r2SCAN run on Na2Li4Br3Cl3 (P4mm) finished: net magnetic moment = 0.00 μB/atom
r2SCAN run on BaNiSn3 (I4mm) finished: net magnetic moment = 0.00 μB/atom
r2SCAN run on Y2Rh3GeH2 (R-3m) finished: net magnetic moment = 0.00 μB/atom
r2SCAN run on SmCuO2 (R-3m) (remark: 4f moments left out) finished: net magnetic moment = 0.00 μB/atom
r2SCAN run on Sr4MgRh6Sb6 (Im-3m) finished: net magnetic moment = 0.00 μB/atom
r2SCAN run on ScIr7 (Fm-3m) finished: net magnetic moment = 0.00 μB/atom
r2SCAN run on AcGaGeO5 (Pbam) finished: net magnetic moment = 0.00 μB/atom
r2SCAN run on La3Mg2Si4B6 (Amm2) finished: net magnetic moment = 0.00 μB/atom